Mg2GaPN4 [Pmn2_1], -0.8% (001) biaxial strain by r2SCAN+D3(BJ) → cell volume per atom 11 Å^3/atom
YSn3Sb4 [Pm-3m] by vdW-DF2 → cell volume per atom 34 Å^3/atom